r2SCAN+SOC gives Mo3Ru (P2/m) (on the lattice of Mo3Ag) a theoretical band gap of 0.00 eV. In experiments on unstrained Mo3Ru (A15, Pm-3n), the band gap is 0 eV (a metal, no gap).

HSE06 predicts that the lithium lanthanum bismuth telluride Li2LaBiTe4 (#10) has a theoretical band gap of 1.60 eV.

PBEsol gives the scandium gallium nitride Sc6GaN7 (#148) an elastic Debye temperature of 825.2 K.

HISS predicts that the sodium nickel chloride NaNiCl3 (#148) has an elastic constant C44 of 15.24 GPa, a largest spin moment on one atom of 1.743 μB, a Poisson's ratio (Hill average) of 0.290, a longitudinal speed of sound in a polycrystal of 4.439 km/s, a transverse speed of sound in a polycrystal of 2.414 km/s and an elastic Debye temperature of 288.7 K.